gas-phase silylation MoCp(CO)2(NO) + SiH4 → Mo(SiH3)(CO)2(NO) + CpH by r2SCAN-D4//ωB97X-D3(BJ) (remark: not checked against measurements) -> enthalpy of reaction at 298 K 261.8 kJ mol⁻¹
hydroxylated beta-Ga2O3 (010) surface with 5.8 terminal and 5.8 bridging OH groups per square nanometre, reaction O-H* + ZrCl4 → O-ZrCl3* + HCl (first ligand exchange), 1.37 nm² supercell by transition-state theory on r2SCAN+rVV10 (remark: this method missed its lab check on barriers; other bonds change too; the products lie above the transition state) -> log10 of the surface reaction rate constant in s⁻¹, starting from the adsorbed state, at 100 °C 2.1, log10 of the surface reaction rate constant in s⁻¹, starting from the adsorbed state, at 200 °C 4.3, log10 of the surface reaction rate constant in s⁻¹, starting from the adsorbed state, at 300 °C 5.7, log10 of the surface reaction rate constant in s⁻¹, starting from the adsorbed state, at 400 °C 6.7